Simulation summary

When In7GaWSe7 (P3m1, No. 156) is calculated with PET-MAD-S 1.6 (machine-learned potential) (remark: doubtful: it includes the strain energy of another functional's geometry), the E_f is -0.33 eV/atom.